Task: estimate the DFT (r2SCAN) result for the (201) surface plane of FeSi-type manganese monosilicide.
Answer: vacuum work function 4.42 eV

Task: estimate the DFT (r2SCAN) result for the (111) surface plane of cubic LiRhGa2 [Fm-3m, #225].
Answer: vacuum work function 3.56 eV

Task: estimate the DFT (r2SCAN) result for the (001) surface plane of monoclinic Ni3PtGe4 [P2_1/m, #11] (no spin).
Answer: vacuum work function 4.77 eV

Q: What does DFT (r2SCAN) give for the (011) surface of Nd2Rh4In3 [Cmce]?
A: The vacuum work function is 3.82 eV.